DFT results

CoAsO₄ [I4₁md, tetragonal] by r²SCAN+U → r.m.s. amplitude of thermal vibration of Co along the c-axis at T = 298 K 0.041 Å, Co RMS displacement ⊥ c at 298 K 0.049 Å, r.m.s. amplitude of thermal vibration of As along the c-axis at T = 298 K 0.042 Å, As RMS displacement ⊥ c at 298 K 0.052 Å, r.m.s. amplitude of thermal vibration of O along the c-axis at T = 298 K 0.052 Å, O RMS displacement ⊥ c at 298 K 0.069 Å
Ti₂NiMgO₆ [R3, rhombohedral] by r²SCAN+U → r.m.s. amplitude of thermal vibration of Mg along the c-axis at T = 298 K 0.072 Å, Mg RMS displacement ⊥ c at 298 K 0.071 Å, r.m.s. amplitude of thermal vibration of Ni along the c-axis at T = 298 K 0.065 Å, Ni RMS displacement ⊥ c at 298 K 0.064 Å, r.m.s. amplitude of thermal vibration of Ti along the c-axis at T = 298 K 0.061 Å, Ti RMS displacement ⊥ c at 298 K 0.060 Å
In₂O₅P [P-1, triclinic] by r2SCAN meta-GGA → square root of the a-axis mean-square displacement of O at 298 K 0.088 Å, u_rms(O) along b at 298 K 0.086 Å, r.m.s. amplitude of thermal vibration of O along the c-axis at T = 298 K 0.087 Å
NaBr·2H₂O [P2₁/c, monoclinic] by r²SCAN+rVV10 → square root of the a-axis mean-square displacement of H at 298 K 0.230 Å, u_rms(H) along b at 298 K 0.247 Å, r.m.s. amplitude of thermal vibration of H along the c-axis at T = 298 K 0.242 Å, square root of the a-axis mean-square displacement of Br at 298 K 0.172 Å, u_rms(Br) along b at 298 K 0.181 Å, r.m.s. amplitude of thermal vibration of Br along the c-axis at T = 298 K 0.165 Å
AgYSrSe₃ [P2₁/m, monoclinic] by r²SCAN+rVV10 → square root of the a-axis mean-square displacement of Ag at 298 K 0.151 Å, u_rms(Ag) along b at 298 K 0.122 Å, r.m.s. amplitude of thermal vibration of Ag along the c-axis at T = 298 K 0.116 Å, square root of the a-axis mean-square displacement of Sr at 298 K 0.106 Å, u_rms(Sr) along b at 298 K 0.093 Å, r.m.s. amplitude of thermal vibration of Sr along the c-axis at T = 298 K 0.114 Å
AgGaSiSe4 [I-4] by r²SCAN+rVV10 → r.m.s. amplitude of thermal vibration of Ag along the c-axis at T = 298 K 0.154 Å, Ag RMS displacement ⊥ c at 298 K 0.159 Å, r.m.s. amplitude of thermal vibration of Ga along the c-axis at T = 298 K 0.114 Å, Ga RMS displacement ⊥ c at 298 K 0.109 Å, r.m.s. amplitude of thermal vibration of Si along the c-axis at T = 298 K 0.102 Å, Si RMS displacement ⊥ c at 298 K 0.109 Å
NbBa₂N₃ [C2/c, monoclinic] by r2SCAN meta-GGA → square root of the a-axis mean-square displacement of N at 298 K 0.116 Å, u_rms(N) along b at 298 K 0.110 Å, r.m.s. amplitude of thermal vibration of N along the c-axis at T = 298 K 0.102 Å
AgZn2BO4 [I-42m] by r2SCAN meta-GGA → r.m.s. amplitude of thermal vibration of O along the c-axis at T = 298 K 0.093 Å, O RMS displacement ⊥ c at 298 K 0.079 Å
GaLi₃Cs₂O₄ [Ibam, orthorhombic] by r2SCAN meta-GGA → square root of the a-axis mean-square displacement of Cs at 298 K 0.149 Å, u_rms(Cs) along b at 298 K 0.150 Å, r.m.s. amplitude of thermal vibration of Cs along the c-axis at T = 298 K 0.140 Å, square root of the a-axis mean-square displacement of Li at 298 K 0.105 Å, u_rms(Li) along b at 298 K 0.103 Å, r.m.s. amplitude of thermal vibration of Li along the c-axis at T = 298 K 0.128 Å
CuTbB₅O₁₀ [Ibam, orthorhombic] by r2SCAN meta-GGA → square root of the a-axis mean-square displacement of B at 298 K 0.085 Å, u_rms(B) along b at 298 K 0.070 Å, r.m.s. amplitude of thermal vibration of B along the c-axis at T = 298 K 0.063 Å, square root of the a-axis mean-square displacement of O at 298 K 0.109 Å, u_rms(O) along b at 298 K 0.081 Å, r.m.s. amplitude of thermal vibration of O along the c-axis at T = 298 K 0.071 Å
RhCuSiS₄ [Imma, orthorhombic] by r2SCAN meta-GGA → square root of the a-axis mean-square displacement of Cu at 298 K 0.086 Å, u_rms(Cu) along b at 298 K 0.097 Å, r.m.s. amplitude of thermal vibration of Cu along the c-axis at T = 298 K 0.091 Å, square root of the a-axis mean-square displacement of Rh at 298 K 0.058 Å, u_rms(Rh) along b at 298 K 0.057 Å, r.m.s. amplitude of thermal vibration of Rh along the c-axis at T = 298 K 0.056 Å
Ni₇Sr₉O₂₁ [R-3c, rhombohedral] by r²SCAN+U → r.m.s. amplitude of thermal vibration of Sr along the c-axis at T = 298 K 0.085 Å, Sr RMS displacement ⊥ c at 298 K 0.078 Å, r.m.s. amplitude of thermal vibration of Ni along the c-axis at T = 298 K 0.070 Å, Ni RMS displacement ⊥ c at 298 K 0.072 Å, r.m.s. amplitude of thermal vibration of O along the c-axis at T = 298 K 0.084 Å, O RMS displacement ⊥ c at 298 K 0.090 Å